Calculated properties

(V_O + S) near the interface of β-Ga2O3(-201) with overlying amorphous Al2O3, 1.1 Å from interface 1 on the β-Ga2O3 side by HSE (remark: one site in one model; shallow levels aren't counted) => preferred charge state for Fermi level at VBM (β-Ga2O3) 2 e, stable charge state q for E_F at conduction-band minimum of β-Ga2O3 0.00 e
O monovacancy close to the am-SiO2/beta-Ga2O3(-201) heterointerface, 1.2 Å into the β-Ga2O3 from interface 2, at a site bonded to 3 Ga + 1 Si by r²SCAN (remark: one site in one model; shallow levels aren't counted) => preferred charge state for Fermi level at VBM (β-Ga2O3) 2 e, stable charge state q for E_F at conduction-band minimum of β-Ga2O3 0.00 e